Computed values

| Formula | Case | Theory | Remark | Orientationally averaged ε_∞ |
|---|---|---|---|---|
| titanium-doped tetragonal-phase ZrO2 (P42/nmc), doping level 12.5% of cation sites | coherent with the (001) plane of the polar phase at -2% biaxial strain, in its own most stable orientation, one SQS supercell (Zr28Ti4O64) | DFT-PBEsol | not checked against measurements | 5.76 |
| t-phase ZrO2 (P42/nmc) with 6.25% Al (cation-site basis) and 1.56% compensating O vacancies (O-site basis) | coherent with the (111) plane of the polar phase at -2% biaxial strain, in its own most stable orientation, one SQS supercell (Zr30Al2O63) | DFT (LDA) | not checked against measurements | 5.41 |
| cerium-doped tetragonal-phase Hf0.5Zr0.5O2 (P42/nmc), doping level 12.5% of cation sites | zero stress, one Hf14Zr14Ce4O64 special quasirandom structure (SQS) | r²SCAN+rVV10 | not checked against measurements | 5.22 |
| polar o-HfO2 with 9.38% of the cations replaced by Ba and 4.69% of the O sites left vacant as compensation | zero stress, one Hf29Ba3O61 special quasirandom structure (SQS) | DFT-HSE06 | not checked against measurements; a more distorted form of the stress-free polar phase is lower | 4.33 |
| polar o-Hf0.5Zr0.5O2 with 12.5% of the cations replaced by B and 3.12% of the O sites left vacant as compensation | zero stress, one Hf14Zr14B4O62 special quasirandom structure (SQS) | DFT-PBEsol | not checked against measurements | 4.92 |
| monoclinic (P21/c) HfO2 with N on 1.56% of the anion sites and F on 1.56% of the anion sites | Hf32O62NF supercell, zero stress | DFT-HSE06 | not checked against measurements | 4.28 |
| t-phase ZrO2 (P42/nmc) with 3.12% Ca (cation-site basis) and 1.56% compensating O vacancies (O-site basis) | coherent with the (111) plane of the polar phase at 0% biaxial strain, in its own most stable orientation, one SQS supercell (Zr31CaO63) | DFT (LDA) | not checked against measurements | 5.51 |
| polar orthorhombic (Pca21) HfO2 with La on 12.5% of the cation sites and W on 6.25% of the cation sites | stress-free, one quasi-random Hf26La4W2O64 cell | r²SCAN+rVV10 | not checked against measurements | 4.81 |
| monoclinic (P21/c) HfO2 with Mg on 6.25% of the cation sites and Ta on 12.5% of the cation sites | stress-free, one quasi-random Hf26Ta4Mg2O64 cell | DFT-HSE06 | not checked against measurements | 4.30 |
| t-phase ZrO2 (P42/nmc) with 18.8% Sb (cation-site basis) and 4.69% compensating O vacancies (O-site basis) | zero stress, one Zr26Sb6O61 special quasirandom structure (SQS) | DFT-r2SCAN | not checked against measurements; the tetragonal cell is distorted, and is tetragonal only on average | 5.25 |
| ZrO2 with the tetragonal P42/nmc structure | in-plane cell vectors of the polar phase's (011) plane scaled by +3% biaxial strain, own orientation of lowest energy | DFT (LDA) | not checked against measurements; the tetragonal cell is distorted, and is tetragonal only on average | 5.43 |
| tetragonal (P42/nmc) ZrO2 with Y on 6.25% of the cation sites and Nb on 6.25% of the cation sites | clamped to the polar phase's (001) plane at -2% biaxial strain, in its own lowest orientation, one quasi-random Zr28Y2Nb2O64 cell | r²SCAN+rVV10 | not checked against measurements | 5.11 |
| t-phase Hf0.5Zr0.5O2 (P42/nmc) with 6.25% Sc (cation-site basis) and 1.56% compensating O vacancies (O-site basis) | coherent with the (001) plane of the polar phase at -2% biaxial strain, in its own most stable orientation, one SQS supercell (Hf15Zr15Sc2O63) | DFT-r2SCAN | not checked against measurements | 4.90 |
| P21/c HfO2 with 12.5% of the cations replaced by Y and 12.5% by Nb | zero stress, one Hf24Y4Nb4O64 special quasirandom structure (SQS) | DFT-HSE06 | not checked against measurements | 4.38 |
| monoclinic (P21/c) ZrO2 with Al on 6.25% and Ge on 3.12% of cation sites and compensating vacancies on 1.56% of O sites | zero stress, one Zr29Al2GeO63 special quasirandom structure (SQS) | DFT-r2SCAN | not checked against measurements | 4.71 |
| t-phase Hf0.5Zr0.5O2 (P42/nmc) with 18.8% Er (cation-site basis) and 4.69% compensating O vacancies (O-site basis) | zero stress, one Hf13Zr13Er6O61 special quasirandom structure (SQS) | DFT-PBEsol | not checked against measurements; the tetragonal cell is distorted, and is tetragonal only on average; nearer to cubic than to tetragonal | 5.15 |
| vacancy-compensated Sc-doped HfO2 (monoclinic, P21/c) with 12.5% Sc on cation sites and 3.12% vacancies on O sites | zero stress, one Hf28Sc4O62 special quasirandom structure (SQS) | DFT-HSE06 | not checked against measurements | 4.18 |
| tetragonal (P42/nmc) HfO2 with Al on 3.12% of the cation sites, Gd on 3.12% of the cation sites and compensating vacancies on 1.56% of the O sites | stress-free, one quasi-random Hf30AlGdO63 cell | DFT-r2SCAN | not checked against measurements; the tetragonal cell is distorted, and is tetragonal only on average | 4.60 |
| ZrO2:Ti (Pca2₁, Ti on 6.25% of cation sites) | zero stress, one Zr30Ti2O64 special quasirandom structure (SQS) | r²SCAN+rVV10 | not checked against measurements | 5.17 |
| polar orthorhombic (Pca21) HfO2 with Al on 6.25% of the cation sites and F on 3.12% of the anion sites | stress-free, one quasi-random Hf30Al2O62F2 cell | DFT-PBEsol | not checked against measurements | 4.97 |
| zirconium-doped tetragonal-phase HfO2 (P42/nmc), doping level 50% of cation sites | zero stress, one Hf16Zr16O64 special quasirandom structure (SQS) | DFT-HSE06 | not checked against measurements | 4.60 |
| t-phase HfO2 (P42/nmc) with 12.5% Gd (cation-site basis) and 3.12% compensating O vacancies (O-site basis) | coherent with the (001) plane of the polar phase at +2% biaxial strain, in its own most stable orientation, one SQS supercell (Hf28Gd4O62) | DFT-r2SCAN | not checked against measurements; the tetragonal cell is distorted, and is tetragonal only on average | 4.52 |
| t-phase ZrO2 (P42/nmc) with 6.25% Ga (cation-site basis) and 1.56% compensating O vacancies (O-site basis) | coherent with the (001) plane of the polar phase at 0% biaxial strain, in its own most stable orientation, one SQS supercell (Zr30Ga2O63) | DFT-PBEsol | not checked against measurements | 5.45 |
| monoclinic HfO2, space group P21/c, with Te substituted on 6.25% of the cation sublattice | zero stress, one Hf30Te2O64 special quasirandom structure (SQS) | DFT (LDA) | not checked against measurements | 5.13 |
| polar orthorhombic (Pca21) ZrO2 with 12.5% Si on the cation sites, the dopants filling adjacent cation planes in turn, normal to the a axis | Zr28Si4O64 supercell, zero stress | DFT-r2SCAN | not checked against measurements | 4.88 |
| tetragonal (P42/nmc) ZrO2 with Ti on 6.25% of the cation sites | clamped to the polar phase's (111) plane at -1% biaxial strain, in its own lowest orientation, one quasi-random Zr30Ti2O64 cell | DFT (LDA) | not checked against measurements | 5.68 |
| P21/c ZrO2 with 6.25% of the cations replaced by Si and 6.25% by Ce | zero stress, one Zr28Si2Ce2O64 special quasirandom structure (SQS) | DFT-r2SCAN | not checked against measurements; the monoclinic phase is strongly distorted | 4.84 |
| sub-stoichiometric tetragonal ZrO2 (P42/nmc) with 1.56% uncompensated vacancies on O sites | in-plane lattice fixed to that of the (111)-oriented polar phase under -2% biaxial strain, own lowest-energy orientation, Zr32O63 supercell | DFT-r2SCAN | not checked against measurements | 5.24 |
| cerium-doped tetragonal-phase ZrO2 (P42/nmc), doping level 6.25% of cation sites | zero stress, one Zr30Ce2O64 special quasirandom structure (SQS) | DFT-PBEsol | not checked against measurements | 5.75 |
| tetragonal polymorph of HfO2 (P42/nmc) with 12.5% of its cation sites taken by Ga and 12.5% by Ta | zero stress, one Hf24Ga4Ta4O64 special quasirandom structure (SQS) | DFT-HSE06 | not checked against measurements; the tetragonal cell is distorted, and is tetragonal only on average; the cell is held, and may deform if free | 4.39 |
| tetragonal (P42/nmc) ZrO2 with La on 3.12% of the cation sites and Ta on 3.12% of the cation sites | stress-free, one quasi-random Zr30LaTaO64 cell | DFT-HSE06 | not checked against measurements | 4.72 |
| polar o-Hf0.5Zr0.5O2 with 12.5% of the cations replaced by Yb and 3.12% of the O sites left vacant as compensation | zero stress, one Hf14Zr14Yb4O62 special quasirandom structure (SQS) | DFT (LDA) | not checked against measurements | 5.15 |